Simulation summary

With GGA-PBEsol, we obtain for Zn2HgCdS4 (Ama2) an electron effective mass m* of 0.10 m₀.
With GGA-PBEsol, we obtain for Ni2TiHfSi2 (R3m) ((0001) in-plane biaxial strain of -1.5%, no out-of-plane cell relaxation) an electron effective mass m* of 0.71 m₀.
With HSE06+D3, we obtain for C18H16N2O4 (P-1) ((100) in-plane biaxial strain of -1%) (remark: doubtful) an electron effective mass m* of 3.07 m₀.
Calculations on AgCuBi2O4 (P-6m2) with EV93 yield an electron effective mass m* of 0.47 m₀.